Within TASK, Mg2Ge (Pnma) (-1.6% biaxial strain in the (001) plane) is found to have a density of states within about 0.4 eV of the Fermi level of 0.063 states/eV per atom.
Within MACE-MPA-0 (machine-learned potential), Co$_{2}$Rh$_{2}$Ru$_{3}$ (C2/m, monoclinic) is found to have a bulk modulus of 269 GPa.
Within GGA-PBEsol, InSbS$_{2}$ (P4/mmm, tetragonal) is found to have a lowest optical phonon at the zone centre (negative if imaginary) of 49.51 cm⁻¹.
GaAl4BAs6 (P3m1) was studied in GFN1-xTB (tight binding), where its bulk modulus equals 75 GPa.
Ni$_{3}$FeV$_{2}$ (P4/mmm, tetragonal) was studied in HSE, where its net magnetic moment equals 0.58 μB/atom.
Within WC, SrSnTi2O6 (R3) (at 4 GPa) (remark: doubtful) is found to have a mean electron effective mass of 3.39 m_e.
C5FeO5 (C2/c) (at 3 GPa) was studied in r²SCAN+rVV10, where its mean electron effective mass equals 3.41 m_e.
Within SOGGA, Sn$_{4}$MgS$_{5}$ (I4/m, tetragonal) (remark: doubtful: the cell is unstable against strain in DFT) is found to have a bulk modulus of 57 GPa.
V$_{2}$MnCaK$_{2}$O$_{8}$ (P$\bar{3}$m1, trigonal) was studied in PET-OMat-S (machine-learned potential), where its volume equals 14.6 Å³/atom.
Sn4CdSe2Te3 (R3m) was studied in GGA-PBEsol, where its formation energy equals -0.34 eV/atom.
GaZr$_{6}$P$_{2}$ (P$\bar{6}$2m, hexagonal) was studied in HSE, where its formation energy equals -0.97 eV/atom.
Within r²SCAN, PbCaSeO$_{6}$ (P312, trigonal) is found to have a bulk modulus of 103 GPa.
Within r²SCAN, Sr2CdO3 (I4/mmm) is found to have an elastic constant C33 of 195.9 GPa, an elastic constant C44 of 52.86 GPa, a Poisson's ratio (Hill average) of 0.262, a longitudinal speed of sound in a polycrystal of 5.507 km/s, a transverse speed of sound in a polycrystal of 3.129 km/s and an elastic Debye temperature of 411.7 K.
Within r²SCAN+D3(BJ), C5H5NS3 (P-1) is found to have a formation energy of 0.01 eV/atom.
Within HSE, Sn$_{2}$Mn$_{2}$Ba (I4/mmm, tetragonal) is found to have a formation energy of -0.46 eV/atom.
Cu2MnSiSSe3 (Cm) was studied in r²SCAN, where its volume equals 20.8 Å³/atom.